Simulation summary

When the reaction HfCl4 → HfCl3* + Cl* at a full inhibitor layer of butanethiol (bound by BuSH → C4H9S* + ½ H2; 6.1 per nm²) on bare Co(0001) surface (1.47 nm² cell, gas at 10 Pa) is calculated with transition-state theory on optB88-vdW//r2SCAN+rVV10 (remark: not checked against measurements; an inhibitor lifts off the surface, over an unknown barrier; from a constrained structure, not a true saddle; includes a rearrangement of the surface; with estimated vibrations), the common logarithm of the forward reaction rate coefficient (per second, from the adsorbed state) at 250 °C is -10.7.
We ran r2SCAN with half a core hole on an O atom (neighbours Ga at 1.91 Å (which has 5 O), Zn at 1.94 Å (4 O), In at 2.02 Å (5 O)) in amorphous InGaZnO_x (In/Ga/Zn molar ratio 1/3/2) (defect-free, quenched sample 1, 1 eV broadening, energy scale calibrated to ZnO's measured peak) (remark: not checked against measurements; a learned potential made the glass) and found that its O K-edge XAS peak cross-section (1st of 2 peaks) is 0.90 Mb and its O K-edge absorption cross section at the 2nd of 2 peaks is 1.02 Mb.
When gaseous SnF(OH)2⁺ (singlet, cation of: fluorodihydroxotin) is calculated with ωB97X-D3(BJ), the zero-point energy correction is 0.790 eV, the lowest vibrational frequency in the harmonic approximation is 139 1/cm and the highest harmonic vibrational frequency is 3785 1/cm.
We ran PBEsol on r2SCAN+rVV10 geometries on an isolated slab with 6 metal-atom layers built from bulk P21/c ZrO2 in the (100) orientation (with 2 × (O replaced by NH) on each face per 28 Å² cell) (remark: not checked against measurements; sensitive to the arrangement of H) and found that its abs. face-to-face vacuum-level offset is 0.00 eV.
When gaseous RhBr2⁺ (triplet, cation of: rhodium dibromide) is calculated with r2SCAN-D4//ωB97X-D3(BJ) (remark: the singlet is spin-contaminated, so the true gap is probably about twice this; a ground state's spin is unsure), the electronic energy of the singlet state with respect to the triplet state is 0.17 eV.
When Mg/MgO(100) (single adatom, bare surface) is calculated with rev-vdW-DF2 (remark: the same calculation in r2SCAN+rVV10 missed its lab check on barriers), the hopping diffusion barrier E_hop along the lowest-barrier direction is 0.166 eV.
We ran HISS on an O vacancy with added N near the interface of amorphous Al2O3 on amorphous InGaZn4O7 (0.4 Å into the amorphous Al2O3 from interface 2) (remark: one site in one model; a nearby site is lower; a lower state of another sort isn't counted; includes a wider rearrangement of the stack; an unsure charge correction; a lower structure may be missing; not checked against measurements) and found that its N binding energy with EF at the valence band edge of a-InGaZn4O7 (free-atom reference, positive = bound) is -0.16 eV, its nitrogen binding energy (positive when bound, relative to the free atom) for a midgap Fermi level in amorphous InGaZn4O7 is 1.54 eV and its binding energy of N relative to a free N atom (positive if bound), Fermi level at the CBM of amorphous InGaZn4O7 is 5.94 eV.
When CH on Se's site in free-standing monolayer 1T-PtSe2 is calculated with rev-vdW-DF2 (remark: not checked against measurements), the formation energy when neutral (from graphite, H2 gas and solid Se) is 2.94 eV.
When cleavage through a sheet of interstitial H in the (10-10) plane of Si3N4 [P63/m] (β-Si3N4-type structure, 4.53 H per nm² or 1 per primitive cell of the plane, neutral cell, cut between atomic planes 1.24 Å apart, with Si outermost on both sides) is calculated with PBEsol on rescaled r2SCAN geometries (remark: not checked against measurements; may be of another magnetic state; may depend on the slab's thickness), the segregation energy per H atom from the bulk to the relaxed fracture surface (negative for an embrittler) is -4.04 eV, the relative change in relaxed work of separation with respect to the pure crystal is -63.3 % and the Griffith work of fracture after relaxation (both fracture surfaces together) is 1.687 J/m2.
When the gas-phase dissociative ionization e⁻ + GaFBr → GaBr⁺ + F + 2 e⁻ is calculated with ωB97M-V//ωB97X-D3(BJ) (remark: not checked against measurements), the thermodynamic threshold energy at 0 K is 12.68 eV.
When the gas-phase ion-pair formation e⁻ + SeMe(iPr) → Se(iPr)⁻ + CH3⁺ + e⁻ is calculated with r2SCAN-D4//ωB97X-D3(BJ) (remark: not checked against measurements), the thermodynamic threshold energy at 0 K is 10.79 eV.
When the reaction SiH3Cl(g) → SiH2Cl* + H* (dissociative adsorption) at the two atoms of one dimer (bare Ge and bare Ge) on clean Si(001)-(2×1) (2.36 nm² cell) is calculated with transition-state theory on r2SCAN+rVV10 (remark: this method missed its lab check on barriers), the log10 of the rate constant in s⁻¹ from the adsorbed state at 800 °C is 9.6 and the log10 of the rate constant in s⁻¹ from the adsorbed state at 1000 °C is 9.9.
We ran r2SCAN + T-matrix and Boltzmann transport on B on a lattice site (BSi) in diamond cubic Si [Fd-3m] (charge -1, no free-carrier scattering, 1e20 defects/cm³) (remark: this method missed its lab check on dopants that give free carriers) and found that its 300 K lattice thermal conductivity with phonon MFPs boundary-limited to 20 nm is 15.2 W/m·K, its 300 K lattice thermal conductivity with phonon MFPs boundary-limited to 100 nm is 34.0 W/m·K and its 300 K lattice thermal conductivity with phonon MFPs boundary-limited to 1000 nm is 66.6 W/m·K.
When polar orthorhombic (Pca21) ZrO2 with Zn on 6.25% of the cation sites and compensating vacancies on 3.12% of the O sites (stress-free, one quasi-random Zr30Zn2O62 cell, single domain, axis 1 the long one and 3 along the polarization as counted from fluorite) is calculated with DFT-PBEsol (remark: not checked against measurements), the second-order elastic constant C11 is 317 GPa, the second-order elastic constant C22 is 351 GPa, the second-order elastic constant C33 is 358 GPa, the second-order elastic constant C23 is 126 GPa, the second-order elastic constant C13 is 103 GPa and the second-order elastic constant C12 is 129 GPa.
We ran HSE06 on r2SCAN geometries on a Ga atom (with a share of the trapped electrons; neighbours O at 1.86, 1.90 and 1.92 Å; nearest metal In at 2.59 Å; 2.45 Å from the defect) at interstitial H (charge -1; as a hydroxyl; nearest metals Zn at 2.3 Å, Ga at 2.5 Å, Ga at 2.5 Å, Zn at 2.6 Å and Zn at 2.8 Å) in amorphous In-Ga-Zn oxide (In:Ga:Zn = 2:1:2) (remark: such values missed their lab check; a learned potential made the glass; metals trap two of the electrons, and in HSE06 such forms are almost never as stable as charge +1) and found that its ⁷¹Ga quadrupole coupling C_Q (eQV_zz/h) is -11.6 MHz and its quadrupole asymmetry parameter η is 0.46.
When the band of the antisymmetric deformation of CH3 bonded to C (2 modes per cell) at the reacting site after the step O-H* + Ru(EtCp)(dmpd) → O-Ru(EtCp)* + Hdmpd (dmpd = 2,4-dimethylpentadienyl) on (101) surface of α-cristobalite SiO2 with 4.9 Q³ silanols/nm² (1.6 nm² cell) is calculated with DFT-PBEsol (remark: not checked against measurements; the product may have lower forms; rough, from few k-points), the in-plane IR intensity per cell (x + y) is 10 km/mol.
When the conversion of adsorbed WHOF3 and adsorbed hydrogen into adsorbed WOF3 and adsorbed H2 on W(110) is calculated with rev-vdW-DF2 (remark: this method puts whole depositions too far uphill), the reaction energy relative to isolated adsorbed species, without coadsorbate interactions is 0.09 eV.
When gaseous GeMe3(acac)⁻ (doublet, anion of: (acetylacetonato)trimethylgermane) is calculated with ωB97X-D3(BJ) (remark: the ion is at best metastable), the zero-point energy correction is 5.977 eV.
When a regular O atom near the interface of amorphous Al2O3 on β-Ga2O3(-201) (2.6 Å into the amorphous Al2O3 from interface 2, total charge +1, reaction: O-H → H on another O, sought towards the channel's middle) is calculated with DFT-r2SCAN (remark: one path at one site in one model; not checked against measurements), the ΔE‡ (forward) is 0.22 eV.
We ran LAK on SnCdNa2 [P6_3/mmc] (r2SCAN structure) (remark: its Fermi surface is small, so slight doping could change this greatly) and found that its Fermi velocity averaged over the Fermi surface is 3.49 ×10⁵ m/s.
When the gas-phase dissociative ionization e⁻ + Ti(MeCp)I3 → Ti(MeCp)I2⁺ + I + 2 e⁻ is calculated with ωB97M-V//ωB97X-D3(BJ) (remark: not checked against measurements), the thermodynamic threshold energy at 0 K is 9.55 eV.
When the reaction P=O + HF → P(F)-OH of one molecule with one P=O bond in amorphous phosphosilicate with a 1:8 phosphorus-to-silicon atom ratio (represented by Si32P4O74) (at one 1.46 Å bond picked for a low transition state, with the attacked P bonded to 4 O, and the double bond's O to 1 P) is calculated with transition-state theory on r2SCAN+rVV10 (remark: not checked against measurements; the glass is a bond-switching model; other bonds change too; may be several orders of magnitude too high; the highest of 2 saddles; rough, as the saddle's unstable mode wasn't resolved; no tunnelling or back reaction), the log10 of the rate constant in s⁻¹ from the pre-reaction complex at 25 °C is 0.9 and the common logarithm of the rate per bond in s⁻¹ at sorption equilibrium with 1 bar of gas at 25 °C is 0.9.
When AgPt5Si [P4/mmm] ((110) top surface, current along [1-10], single crystal with fully diffuse surfaces) is calculated with r2SCAN + a Boltzmann size-effect model (remark: not checked against measurements; its bulk resistivity comes from a calculation that missed its lab check), the thin-film resistivity at 295 K and 5 nm thickness is 19.9 micro-ohm cm, the thin-film resistivity at 295 K and 10 nm thickness is 16.2 micro-ohm cm and the thin-film resistivity at 295 K and 20 nm thickness is 14.3 micro-ohm cm.
We ran ωB97M-V//ωB97X-D3(BJ) on the gas-phase dissociative ionization e⁻ + Ni(CO)2(py) → Ni(CO)(py)⁺ + CO + 2 e⁻ (py: pyridine) (remark: not checked against measurements; far from the other functionals; the double hybrid and the other functionals disagree) and found that its thermodynamic threshold energy at 0 K is 6.85 eV.